DFT results

Q: What does r²SCAN+rVV10 give for SiH₃(NiPr₂) precursor or reactant on a dried a-SiO₂ film surface with strained, exposed Si and 1.4 free OH/nm² (molecular adsorption, coverage 0.69 nm⁻²) (remark: one small patch, and a learned potential made the glass; the surface is metastable, as it has a lower form; at best metastable, as a reacted form is lower in r2SCAN+rVV10)?
A: The q_ads (Bader, net) is 0.08 e and the vacuum energy level shift on adsorption is -0.94 eV.

Q: What does r²SCAN+rVV10 give for Zr(NEtMe)4 adsorbed on Si0.5Ge0.5(100)-(2×1), with one Cl on each dimer atom (molecular adsorption, coverage 0.41 nm⁻²) (remark: the gap nearly closes, so it's sensitive to the cell and method; one random arrangement of the alloy)?
A: The q_ads (Bader, net) is 0.08 e and the vacuum energy level shift on adsorption is -0.13 eV.

Task: estimate the r²SCAN+rVV10 result for CH4 adsorbed on bare Pd(111) (coverage 0.95 per nm², intact).
Answer: q_ads (Bader, net) 0.00 e and ΔΦ_ads -0.21 eV

Task: estimate the rev-vdW-DF2 result for Hf(HCl)(NH) on Hf/N-terminated HfN(100) (remark: the program warned about an electronic state; some starts fell apart, so it may be short-lived).
Answer: total net Bader charge summed over the adsorbate atoms -0.49 e, adsorption-induced work function shift Δφ for a surface area of 1.03 nm² per adsorbate 0.19 eV and highest unscaled harmonic adsorbate frequency ω_max 3398 1/cm